| formula | case | method | remark | result |
|---|---|---|---|---|
| α-cristobalite SiO2(101) with a single-silanol density of 4.9 nm⁻² | band of the antisymmetric Si-O stretch of O bonded to two Si (one mode per cell) at the reacting site before the step O-SiMe3* + AlMe3 → O-AlMe2* + SiMe4 (earlier: SiMe3(NMe2) binds at O-H and loses NMe2 as HNMe2), 1.6 nm² per periodic cell | rev-vdW-DF2 | not checked against measurements | out-of-plane IR intensity per cell 340 km/mol |
| fully passivated Ge(100)-2×1 with one SH on each dimer atom along one side of the row and one H on each along the other | band of the S-H stretch of SH bonded to Ge (one mode per cell) at the reacting site before the step S-H* + SiMe3(NMe2) → S-SiMe3* + HNMe2, 1.3 nm² per periodic cell | DFT (PBEsol) | not checked against measurements; rough, from few k-points | infrared intensity per cell, sum of the two in-plane polarizations 42 km/mol |
| hydroxylated hexagonal La2O3(0001), with 10.0 OH per nm² | band of the bend of OH bonded to three La (the higher in wavenumber of 2 such; one mode per cell) at the reacting site before the step O-H* + SiMe3(NMe2) → O-SiMe3* + HNMe2, 1.2 nm² cell | DFT (PBEsol) | not checked against measurements; one of several forms of this termination | out-of-plane IR intensity per cell 0.5 km/mol |
| amorphous InGaZnO4 surface model (OH coverage = 6.9 nm⁻²) | band of the bend of OH bonded to two Zn (the higher in wavenumber of 2 such; one mode per cell) at the reacting site after the step O-H* + HfCl4 → O-HfCl3* + HCl, 1.2 nm² per periodic cell | r²SCAN+rVV10 | not checked against measurements; one small patch, and a learned potential made the glass; the product may have lower forms | out-of-plane IR intensity per cell 6.4 km/mol |
| H-terminated Si(100)-(2×1) (one H per dimer atom) | band of the rock of CH3 bonded to Si (the 3rd highest in wavenumber of 3 such; one mode per cell) at the reacting site after the step Si-H* + SiMe3(NMe2) → Si-SiMe3* + HNMe2, 1.2 nm² per periodic cell | DFT (PBEsol) | not checked against measurements; the product may have lower forms; rough, from few k-points | infrared intensity per cell, sum of the two in-plane polarizations 0.5 km/mol |
| Ru(0001), with a quarter layer of O in hcp hollows (2×2) | band of the bend of CH bonded to two C and Pt (the 4th highest in wavenumber of 5 such; 3 modes per cell) at the reacting site after the step Pt(MeCp)Me3 → C9H15Pt* + H* (Pt(MeCp)Me3 dissociates at a C-H bond of the ring's methyl), 1.0 nm² cell | DFT (PBEsol) | not checked against measurements; the product may have lower forms | out-of-plane IR intensity per cell 4.6 km/mol |
| (0001) surface of β-Si3N4 bearing 6.0 NH2 and 6.0 NH per square nanometer | band of the rock of CH3 bonded to N (mixed with the N-C stretch of CH2 bonded to C and N; rock of CH3 bonded to C; the higher in wavenumber of 2 such; one mode per cell) at the reacting site after the step N-Hf(NH2)(NEtMe)2* + NH3 → N-Hf(NH2)2(NEtMe)* + HNEtMe (earlier: Hf(NEtMe)4 binds at N-H and loses NEtMe as HNEtMe, then NH3 replaces the grafted group's NEtMe with NH2, releasing HNEtMe), 1.5 nm² per periodic cell | DFT (PBEsol) | not checked against measurements; the product may have lower forms | out-of-plane IR intensity per cell 8.8 km/mol |
| monoclinic HfO2(001) after amination, bearing bridging NH2 at 3.8 nm⁻² and bridging OH at 3.8 nm⁻² | band of the wag of NH2 bonded to two Hf (mixed with the Mo-O stretch of O bonded to Hf and Mo; one mode per cell) at the reacting site after the step N-H* + MoO2Cl2 → N-MoO2Cl* + HCl, 1.1 nm² per periodic cell | DFT (PBEsol) | not checked against measurements; the product may have lower forms; rough, from few k-points | infrared intensity per cell, sum of the two in-plane polarizations 390 km/mol |
| pristine Al(111) slab | band of the antisymmetric C-H stretch of CH3 bonded to Si (the higher in wavenumber of 2 such; 2 modes per cell) at the reacting site after the step SiMe3(NMe2) → SiMe3* + NMe2*, 1.1 nm² per periodic cell | r²SCAN+rVV10 | not checked against measurements; the product may have lower forms | out-of-plane IR intensity per cell 0.5 km/mol |
| H:Si0.5Ge0.5(100)-2×1 with both atoms of every dimer singly H-terminated | band of the rock of CH3 bonded to N (mixed with the rock of CH3 bonded to C; the higher in wavenumber of 2 such; 3 modes per cell) at the reacting site after the step Si-H* + Hf(NEtMe)4 → Si-Hf(NEtMe)3* + HNEtMe, 1.2 nm² per periodic cell | r²SCAN+rVV10 | not checked against measurements; one random arrangement of the alloy; the product may have lower forms | out-of-plane IR intensity per cell 12 km/mol |
| bare Rh(111) | band of the W-Cl stretch of Cl bonded to W (one mode per cell) at the reacting site after the step WCl5 → WCl4* + Cl*, 1.0 nm² cell | DFT (PBEsol) | not checked against measurements; the product may have lower forms | out-of-plane IR intensity per cell 18 km/mol |
| pristine Cu(111) slab | band of the symmetric Mo-Cl stretch of Cl bonded to Cu and Mo (one mode per cell) at the reacting site after the step MoO2Cl2 → MoOCl2* + O*, 0.9 nm² per periodic cell | DFT (PBEsol) | not checked against measurements; the product may have lower forms | out-of-plane IR intensity per cell 4.4 km/mol |
| hydroxyl-covered (0001) face of alpha-Al2O3 with 15.3 bridged OH groups/nm² | band of the O-H stretch of hydrogen-bonded OH bonded to two Al (the highest in wavenumber of 4 such; one mode per cell) at the reacting site after the step O-H* + (O)2HfCl2* → (O)3HfCl* + HCl (earlier: HfCl4 binds at O-H and loses Cl as HCl, then the grafted group loses Cl as HCl to another O-H), 1.4 nm² per periodic cell | DFT (PBEsol) | not checked against measurements; the product may have lower forms; rough, from few k-points | infrared intensity per cell, sum of the two in-plane polarizations 480 km/mol |
| AlN(10-10) with 1 ML NH2 atop surface Al and 1 ML H atop surface N (one per site) | band of the antisymmetric N-H stretch of NH2 bonded to Hf (2 modes per cell) at the reacting site before the step N-H* + N-Hf(NH2)3* → (N)2Hf(NH2)2* + NH3 (earlier: HfCl4 binds at N-H and loses Cl as HCl, then NH3 replaces the grafted group's Cl with NH2, releasing HCl (three times)), 0.9 nm² per periodic cell | DFT (PBEsol) | not checked against measurements; another conformer than in r2SCAN+rVV10 | out-of-plane IR intensity per cell 6.5 km/mol |